DFT results

amorphous InGaZnO4 of low density (4.75 g/cm³), In atom (bonded to 4 O and 1 H; to 5 O without the defect; 2.07 Å from the defect) at an O vacancy holding two H (charge 0; as two H on metals; the missing O was bonded to 2 In, 1 Ga and 1 Zn; nearest metals Zn at 2.0 Å, Ga at 2.4 Å, In at 2.5 Å, In at 2.5 Å and Ga at 3.3 Å) by r2SCAN (remark: such values missed their lab check, which had only other elements; a learned potential made the glass) -> ¹¹⁵In quadrupolar coupling constant C_Q 316 MHz, quadrupolar asymmetry parameter η_Q 0.36